Calculated properties

With r²SCAN+U, we obtain for CoF6LiTl2 in Immm a field gradient Vzz (Li) of -0.058 ×10²¹ V/m², a field gradient's asymmetry (Li) of 0.13, a quadrupole coupling size (Li) of 0.056 MHz, a highest NQR line (Li) of 0.028 MHz, a field gradient Vzz (Tl) of -0.92 ×10²¹ V/m² and a field gradient's asymmetry (Tl) of 0.90. With r²SCAN+U+rVV10, we obtain for VF3·3H2O in R3m a field gradient Vzz (F) of 5.71 ×10²¹ V/m² and a field gradient's asymmetry (F) of 0.50. Calculations on HfMgO6Y2 in R3 with DFT-r2SCAN yield a field gradient Vzz (Mg) of 0.48 ×10²¹ V/m², a field gradient's asymmetry (Mg) of 0.00, a quadrupole coupling size (Mg) of 2.29 MHz, a highest NQR line (Mg) of 0.687 MHz, a field gradient Vzz (Hf) of 8.10 ×10²¹ V/m² and a field gradient's asymmetry (Hf) of 0.00. With r²SCAN+rVV10, we obtain for C13H16ClCuN3O3 in P-1 a field gradient Vzz (Cu) of -13.4 ×10²¹ V/m², a field gradient's asymmetry (Cu) of 0.12, a quadrupole coupling size (Cu) of 71.3 MHz, a highest NQR line (Cu) of 35.7 MHz, a field gradient Vzz (Cl) of -3.57 ×10²¹ V/m² and a field gradient's asymmetry (Cl) of 0.74. Calculations on Tl2YScS4 in P2/m with r²SCAN+rVV10 yield a field gradient Vzz (Y) of 2.10 ×10²¹ V/m², a field gradient's asymmetry (Y) of 0.56, a field gradient Vzz (Sc) of 0.62 ×10²¹ V/m², a field gradient's asymmetry (Sc) of 0.22, a quadrupole coupling size (Sc) of 3.29 MHz and a highest NQR line (Sc) of 0.701 MHz. Calculations on AlMn2V3 in P4mm with DFT-r2SCAN yield a field gradient Vzz (Al) of -0.49 ×10²¹ V/m², a field gradient's asymmetry (Al) of 0.00, a quadrupole coupling size (Al) of 1.75 MHz and a highest NQR line (Al) of 0.524 MHz. Calculations on Na2CdCl4 in Pbam with DFT-r2SCAN yield a field gradient Vzz (Na) of 0.42 ×10²¹ V/m², a field gradient's asymmetry (Na) of 0.83, a quadrupole coupling size (Na) of 1.06 MHz, a highest NQR line (Na) of 0.586 MHz, a field gradient Vzz (Cd) of -4.02 ×10²¹ V/m² and a field gradient's asymmetry (Cd) of 0.59. With r²SCAN+rVV10, we obtain for C9H6Cl3NO in P21/c a field gradient Vzz (O) of -14.1 ×10²¹ V/m², a field gradient's asymmetry (O) of 0.06, a quadrupole coupling size (O) of 8.75 MHz, a highest NQR line (O) of 2.62 MHz, a field gradient Vzz (N) of -7.76 ×10²¹ V/m² and a field gradient's asymmetry (N) of 0.12. Calculations on As2Ba8Pt in C2/m with DFT-r2SCAN yield a field gradient Vzz (As) of -2.41 ×10²¹ V/m², a field gradient's asymmetry (As) of 0.01, a quadrupole coupling size (As) of 18.1 MHz and a highest NQR line (As) of 9.05 MHz. With DFT-r2SCAN, we obtain for Au6Ba2Sr in P6/mmm a field gradient Vzz (Ba) of 0.35 ×10²¹ V/m², a field gradient's asymmetry (Ba) of 0.00, a quadrupole coupling size (Ba) of 1.97 MHz, a highest NQR line (Ba) of 0.985 MHz, a field gradient Vzz (Sr) of -0.78 ×10²¹ V/m² and a field gradient's asymmetry (Sr) of 0.00. With DFT-r2SCAN, we obtain for Au4Pd4Sn in I4/mmm a field gradient Vzz (Pd) of 4.92 ×10²¹ V/m², a field gradient's asymmetry (Pd) of 0.01, a quadrupole coupling size (Pd) of 78.5 MHz, a highest NQR line (Pd) of 23.5 MHz, a field gradient Vzz (Sn) of 9.84 ×10²¹ V/m² and a field gradient's asymmetry (Sn) of 0.00. With r²SCAN+rVV10, we obtain for HfK2S6U2 in C2/m a field gradient Vzz (K) of -1.69 ×10²¹ V/m², a field gradient's asymmetry (K) of 0.14, a quadrupole coupling size (K) of 2.47 MHz, a highest NQR line (K) of 1.24 MHz, a field gradient Vzz (Hf) of -2.76 ×10²¹ V/m² and a field gradient's asymmetry (Hf) of 0.71. With DFT-r2SCAN, we obtain for LaPuS3 in Pnma a field gradient Vzz (La) of -8.12 ×10²¹ V/m², a field gradient's asymmetry (La) of 0.20, a quadrupole coupling size (La) of 40.4 MHz and a highest NQR line (La) of 8.63 MHz. Calculations on Gd2O4Sr in Pnma with DFT-r2SCAN yield a field gradient Vzz (Sr) of 2.37 ×10²¹ V/m², a field gradient's asymmetry (Sr) of 0.05, a quadrupole coupling size (Sr) of 17.5 MHz and a highest NQR line (Sr) of 2.91 MHz. Calculations on O7SbSc3 in C2221 with DFT-r2SCAN yield a field gradient Vzz (Sb) of 12.4 ×10²¹ V/m², a field gradient's asymmetry (Sb) of 0.18, a quadrupole coupling size (Sb) of 163 MHz and a highest NQR line (Sb) of 48.6 MHz. Calculations on AuSe2TeY4 in P2/m with r²SCAN+rVV10 yield a field gradient Vzz (Te) of 5.31 ×10²¹ V/m² and a field gradient's asymmetry (Te) of 0.14. With DFT-r2SCAN, we obtain for AlCuOSe in P4/nmm a field gradient Vzz (Cu) of -0.03 ×10²¹ V/m², a field gradient Vzz (Al) of 2.76 ×10²¹ V/m², a field gradient's asymmetry (Al) of 0.00, a quadrupole coupling size (Al) of 9.80 MHz, a highest NQR line (Al) of 2.94 MHz and a field gradient Vzz (O) of -0.97 ×10²¹ V/m². With DFT-r2SCAN, we obtain for Cu5TiZn2 in I4/mmm a field gradient Vzz (Ti) of 0.79 ×10²¹ V/m², a field gradient's asymmetry (Ti) of 0.00, a quadrupole coupling size (Ti) of 4.72 MHz, a highest NQR line (Ti) of 1.01 MHz, a field gradient Vzz (Zn) of -1.62 ×10²¹ V/m² and a field gradient's asymmetry (Zn) of 0.00. Calculations on Fe4TeSe3 in Amm2 with r²SCAN+rVV10 yield a field gradient Vzz (Te) of 2.66 ×10²¹ V/m² and a field gradient's asymmetry (Te) of 0.49. Calculations on I6K2O18Zr in R-3 with DFT-r2SCAN yield a field gradient Vzz (K) of 1.43 ×10²¹ V/m², a field gradient's asymmetry (K) of 0.00, a quadrupole coupling size (K) of 2.09 MHz, a highest NQR line (K) of 1.05 MHz, a field gradient Vzz (Zr) of -0.92 ×10²¹ V/m² and a field gradient's asymmetry (Zr) of 0.00. With r²SCAN+rVV10, we obtain for N2Se2Te in C2/m a field gradient Vzz (N) of -11.5 ×10²¹ V/m², a field gradient's asymmetry (N) of 0.00, a quadrupole coupling size (N) of 5.67 MHz, a highest NQR line (N) of 4.25 MHz, a field gradient Vzz (Te) of 2.22 ×10²¹ V/m² and a field gradient's asymmetry (Te) of 0.02. With r²SCAN+rVV10, we obtain for ordered Rb0.5Na0.5BBr4 in R-3 a field gradient Vzz (Rb) of -0.38 ×10²¹ V/m², a field gradient's asymmetry (Rb) of 0.00, a quadrupole coupling size (Rb) of 1.21 MHz, a highest NQR line (Rb) of 0.607 MHz, a field gradient Vzz (Na) of -0.113 ×10²¹ V/m² and a field gradient's asymmetry (Na) of 0.00. With DFT-r2SCAN, we obtain for Ba3GaSr in C2/m a field gradient Vzz (Sr) of -3.35 ×10²¹ V/m², a field gradient's asymmetry (Sr) of 0.96, a quadrupole coupling size (Sr) of 24.7 MHz, a highest NQR line (Sr) of 3.79 MHz, a field gradient Vzz (Ga) of -3.26 ×10²¹ V/m² and a field gradient's asymmetry (Ga) of 0.28. With r²SCAN+rVV10, we obtain for H2O4Se in P212121 a field gradient Vzz (Se) of -8.92 ×10²¹ V/m² and a field gradient's asymmetry (Se) of 0.62.